* Rb2H2Se [C2/c]: r²SCAN min. optical phonon freq. at Γ (imag. as negative) 20.13 cm-1, mean high-frequency relative permittivity 3.201, long-wavelength refractive index n∞ averaged over polarisation directions 1.789
* CaLa2Te3 [P-3m1]: GGA-PBEsol min. optical phonon freq. at Γ (imag. as negative) 73.53 cm-1